First-principles data

Formula & Space group & Case & Functional & Average volume per atom [A^3/atom] \\
\hline
InAuCu$_2$ & F$\bar{4}$3m, No. 216 & at 16 GPa & SevenNet-l3i5 (machine-learned potential) & 14 \\
K$_5$NCl$_2$ & P4/mmm, No. 123 & - & revPBE & 35 \\
GaInB2As4 & P4/mmm & - & PET-OMAD-S (machine-learned potential) & 17 \\
GeSi3 & Cm & - & GGA-PBEsol & 21 \\